Computed values

compound & space group & system & theory & lowest static optical phonon frequency at Γ (SCPH, ML potential, 300 K) [cm^-1] \\
\hline
Cd4ZnO5 & Cmc21 & temperature: 300 & PET-OMAD, anharmonic (SCPH), static frequency at 300 K, on a structure that the potential relaxed and DFT didn't & 56 \\